Simulation summary

At the DFT-HSE06 level, a thin (11-20)-oriented layer of Ga2Ir2ScMg (thickness ~9 Å, In replacing the outermost Ga atoms) (remark: doubtful) shows a DOS within ~0.2 eV of EF of 0.262 states/eV per atom. According to HISS, AlCr4Nb5 (No. 123) has a DOS within ~0.2 eV of EF of 0.569 states/eV per atom. According to TM, a thin (100)-oriented layer of AuNb2 (thickness ~8 Å, W replacing the outermost Nb atoms) (remark: doubtful: the average over energy may be far from the value at the Fermi level itself, and can even change the other way) has a DOS within ~0.2 eV of EF of 0.810 states/eV per atom. At the DFT (LDA) level, a (110) slab of MnN (No. 87) (10.5 Å thick) shows a DOS within ~0.2 eV of EF of 0.757 states/eV per atom.